Computed values

crystal  symmetry  method  RPA energy relative to the other polymorph [meV/atom]
zirconium oxide  P21/m  the RPA on two polymorphs (on r²SCAN's orbitals)  22
ScF3  Pnma  the RPA on two polymorphs (on r²SCAN's orbitals)  29